Simulation summary

the reaction Ir(Cp)* → Ir* + (Cp)* on Ir(100) by harmonic transition-state theory on rev-vdW-DF2 (remark: this method missed its lab check on barriers; DFT didn't follow the whole path) => log10 k_fwd (s⁻¹) at 200 °C -3.2, log10 k_fwd (s⁻¹) at 300 °C -0.8, log10 k_fwd (s⁻¹) at 400 °C 1.0, log10 of the backward rate constant in site⁻¹ s⁻¹ at 300 °C and unit coverages -1.7
HfO2 (space group Pca21), Si on Hf's site next to Si on Hf's site, charge +1, spin 1/2, about C1 symmetry, nucleus: Hf with 7 O at 2.04 to 2.32 Å, 2.32 Å from the atom with the most spin by hybrid DFT (HSE06) (remark: a lower, rearranged state exists; the electron may be partly the host's own) => atomic spin population (Voronoi partitioning) -0.006 electrons, integrated d spin density inside the atomic PAW sphere -0.005 electrons